DFT results

compound; symmetry; theory; density of states within about 0.4 eV of the Fermi level [states/eV per atom]
PdNiP; P-62m; HSE; 0.333